DFT results

K2Na2SeTe (P4mm, no. 99); DSH; calculated lowest direct bandgap 3.585 eV
SrPbWMoO8 (I-4, no. 82), on the lattice of BaSrWMoO8; DD-RSH-CAM+SOC; calculated lowest direct bandgap 6.086 eV
TeSe3O (P1), -2% biaxial strain in the (010) plane; AM05; calculated lowest direct bandgap 1.540 eV
Mg2CdZnO4 (magnesium cadmium zinc oxide) (P-4m2, no. 115), at 2 GPa; DFT-r2SCAN; calculated lowest direct bandgap 1.849 eV
RaPtBr6 (radium platinum bromide) (R-3m, no. 166); DFT-r2SCAN; calculated lowest direct bandgap 1.068 eV
bismite (Bi2O3), -0.8% biaxial strain in the (001) plane; B3LYP; calculated lowest direct bandgap 3.993 eV; vs measured: unstrained Bi2O3 (β, tetragonal, P-421c): band gap 2.58 eV
Lu2Al2GaN5 (lutetium aluminum gallium nitride) (R-3m, no. 166), -1.2% uniaxial strain along [1-100]; PBE0; calculated lowest direct bandgap 3.806 eV
BaMgC2O6 (R-3, no. 148); rVV10+U+SOC; calculated lowest direct bandgap 4.353 eV
cubic diamond (C), -1.2% uniaxial strain along [111]; SCC-DFTB (tight binding); calculated lowest direct bandgap 6.868 eV; vs measured: unstrained C (diamond, Fd-3m): smallest direct gap 7.4 eV (single crystal, 300 K, type IIa, optical)
KHfF5 (potassium hafnium fluoride) (Immm, no. 71); HSEsol; calculated lowest direct bandgap 8.856 eV
NaSrP (sodium strontium phosphide) (P-62m, no. 189), on the lattice of NaBaP; GW (G0W0 from PBEsol); calculated lowest direct bandgap 1.644 eV
CaBi2SnO6 (calcium bismuth tin oxide) (R3, no. 146); DFT-HSE06; calculated lowest direct bandgap 4.266 eV